First-principles data

rev-vdW-DF2//r²SCAN+rVV10 gives the reaction O-Pd(acac)* + HCOOH → O-Pd(O2CH)* + Hacac (co-reactant's ligand exchange; following O-H* + Pd(acac)2 → O-Pd(acac)* + Hacac; the grafted Pd is bonded to one O and one OH of the surface) on α-cristobalite SiO2(101) with 4.9 single silanols per nm² (1.63 nm² cell) (remark: not checked against measurements) a reactant adsorption energy (negative if bound) of -0.82 eV, a reaction energy ΔE at the best site sampled, with reactants and products at infinite separation of 0.88 eV and an E(adsorbed products before desorption) − E(separated reactants) of 0.45 eV.